Simulation summary

rev-vdW-DF2 run on reaction Rh(CH2CHCHCH2)(Cp)* → Rh(CH2CHCHCH2)* + (Cp)* on Rh(111) precovered with 10.2 O per nm², 1.57 nm² cell (remark: the saddle has no imaginary mode on a rigid slab) finished: Rh-C distance in the transition state (breaking bond) = 3.46 Å, net Bader charge on the adsorbate in the transition state = 0.74 e, zero-point correction to the forward barrier = 0.00 eV
rev-vdW-DF2 run on surface step RhCl(CO)2(ads) → RhCl(CO)(ads) + CO(ads) on Al/Rh-terminated RhAl(110) with a preadsorbed CH3 coverage of 5.9 nm⁻², 1.01 nm² cell finished: Rh-C distance in the transition state (breaking bond) = 2.84 Å, magnitude of the transition state's imaginary frequency (rigid slab) = 24 cm-1, net Bader charge on the adsorbate in the transition state = -1.23 e, zero-point correction to the forward barrier = -0.01 eV